Simulation summary

DFT-r2SCAN run on double perovskite strontium aluminum niobate, [110] axis strained uniaxially by -0.8% finished: calculated bandgap energy = 3.46 eV
DFT-PBEsol run on ordered Sn₀.₅Ge₀.₅Se₀.₅Te₀.₅ (R3m, No. 160) finished: C33 = 54.64 GPa, C44 = 39.41 GPa, Poisson's ratio from the Hill-averaged bulk and shear moduli = 0.227, polycrystalline longitudinal sound velocity = 3.646 km s⁻¹, isotropic aggregate V_S = 2.167 km s⁻¹, Debye characteristic temperature from elastic data = 239.9 K
r²SCAN+D3(BJ) run on AuAsTe (Cm, No. 8) finished: near-Fermi-level density of states (DOS, window half-width ≈ 0.2 eV) = 0.311 states/eV per atom
HISS run on Nb5Fe (P4/mmm), +1.6% biaxial strain in the (001) plane, other dimensions held finished: magnetization M = 0.02 μ_B/atom